First-principles data

crystal; system; functional; remark; result
InGaZnO₄ (amorphous, quench rate = 270 K/ps); "O atom (neighbours Ga at 1.85 Å (which has 4 O), In at 2.11 Å (5 O), In at 2.13 Å (5 O); 2.42 Å from the defect) at an O vacancy (charge +2; the missing O was bonded to 1 In, 1 Ga and 2 Zn; nearest metals Ga at 2.2 Å, In at 2.4 Å, Zn at 2.7 Å, Zn at 2.9 Å and Ga at 3.3 Å)"; HSE06 ΔSCF on r2SCAN geometries; "not checked against measurements; a learned potential made the glass; without the cell's charged background, about 0.2 eV higher per unit of positive charge"; O 1s BE shift vs. mean O BE of the defect-free film 0.76 eV
dried amorphous SiO2, with strained, exposed Si and 1.4 free OH per nm²; "O atom (in CH3O3S; bonded to S; one of 2 alike) of reacted MeSO3H (split into CH3O3S (on Si) and H (on O)), coverage 0.69 per nm²"; PBEsol ΔSCF on r2SCAN+rVV10 geometries; "not checked against measurements; one small patch, and a learned potential made the glass; the surface is metastable, as it has a lower form; other products may be lower"; ΔBE(O 1s) relative to gas-phase MeSO3H (O bonded to S) -0.24 eV